Computed values

Ir$_{4}$N (space group Pm$\bar{3}$m, cubic) was studied in LAK, where its volume equals 13.8 Å³ per atom.

AcLuS$_{3}$ (space group Cmcm, orthorhombic) was studied in PET-MAD-S 1.6 (machine-learned potential), where its volume equals 24.9 Å³ per atom.

Within rigid-ion Morse (force field), Ba$_{2}$ZrGeO$_{6}$ (space group Fm$\bar{3}$m, cubic) is found to have a volume of 13.2 Å³ per atom.

Within hybrid DFT (HSE06), Zr3InC (space group Pm-3m) is found to have a volume of 18.8 Å³ per atom.